Simulation summary

Compound, Space group, Theory, ωp [eV], Fermi velocity vF (rms) [×10⁵ m/s], ρλ [×10⁻¹⁶ Ω m²], "ωp,min [eV]", Maximum plasma frequency [eV], Resistivity × MFP along the best axis [×10⁻¹⁶ Ω m²]
ScPtCu, Cmcm, r²SCAN, 4.63, 5.65, 14.4, 4.14, 5.17, 11.4
Y3Ag2Al3, Cmcm, r²SCAN, 2.89, 3.56, 22.6, 2.14, 3.60, 14.8
tetragonal CuMn3La2Ge4, P-4m2, r²SCAN, 1.71, 1.90, 38.0, 1.29, 1.88, 32.2
rhombohedral Cr5Sr5O14, R-3m, r2SCAN+U, 0.64, 0.67, 89.3, 0.44, 0.72, 72.9